First-principles data

| Compound | Space group | Functional | Distance to the next valence band [eV] |
|---|---|---|---|
| Sr₃SnCl₈ | I4/mmm | r2SCAN+rVV10 | 0.89 |
| RbKAs2P | Fmmm | r2SCAN+rVV10 | 0.56 |
| Rb2ZnO2 | P21/c | DFT (r2SCAN) | 0.00 |
| NaLaTi₂O₆ | Pmn2₁ | DFT (r2SCAN) | 0.00 |